Calculations on BaSr2Hg3 (space group P-3m1) with PBEsol yield a computed bandgap energy of 0.0 eV.
With PBEsol, we obtain for rhombohedral GaCl₃ (space group R3̄c) a lowest optical-branch frequency at the BZ center (negative for an imaginary mode) of 70.03 1/cm.
With r²SCAN, we obtain for tetragonal CuRhRuNb (space group P4mm) a density of states within about 0.2 eV of the Fermi energy of 0.394 states/eV per atom, a Fermi-surface average of v_F of 4.434 10⁵ m/s, a directionally averaged bare plasma frequency of 4.121 eV, a Drude plasma frequency for light polarized in the basal plane of 4.407 eV, a Drude plasma frequency for light polarized along c of 3.479 eV and a bulk resistivity × MFP, directional mean of 14.79 10⁻¹⁶ Ω m².
With PBEsol, we obtain for RhCuTi2 (space group P4/mmm) (on the lattice of RhCuAl2) a product of resistivity and electron mean free path along the c direction of 8.014 10⁻¹⁶ Ω m².